Calculated properties

Compound, Space group, Case, Method, Result
orthorhombic Mo₃VS₈, No. 44, "[100], [001] shear strain component = +1.5%", GFN1-xTB (tight binding), density of states within about 0.4 eV of the Fermi level 0.418 states/eV per atom
hexagonal Cu₂NiSe₃, No. 187, -, r²SCAN, density of states within about 0.4 eV of the Fermi level 0.579 states/eV per atom; spin polarisation near the Fermi level -40.47 %; largest spin moment on one atom 0.847 μB